Computed values

crystal	symmetry	system	method	result
AlGa2N2P	Imm2, #44	-	r²SCAN	maximum first-shell bond length around gallium 2.026 Å
Ga2CrTeO8	Cmmm	-	r²SCAN	maximum first-shell bond length around gallium 2.018 Å
YGaI2Cl2	P-1	+2% biaxial strain in the (001) plane	r2SCAN+rVV10	maximum first-shell bond length around gallium 3.304 Å; relative change in the (001) interplanar spacing -1.497 %
In5GaN5As	Cm	+1% biaxial strain in the (001) plane	r²SCAN	maximum first-shell bond length around gallium 2.126 Å; relative change in the (001) interplanar spacing -0.974 %
Ga3Sc2	Immm, #71	-	r²SCAN	maximum first-shell bond length around gallium 2.534 Å
AlGa2InAs4	Pm, #6	+1.5% uniaxial deformation along [100]	r²SCAN	maximum first-shell bond length around gallium 2.524 Å
Ga3Al3N5P	Pmm2	-1% uniaxial strain along [010]	r²SCAN	maximum first-shell bond length around gallium 1.984 Å; mean transverse normal strain 0.288 %
Ga2Te5	Cmc21, #36	+0.8% uniaxial deformation along [100]	HSE06+D3	maximum first-shell bond length around gallium 2.687 Å
Ga4PAsSb2	Amm2	-	HSE06	maximum first-shell bond length around gallium 2.624 Å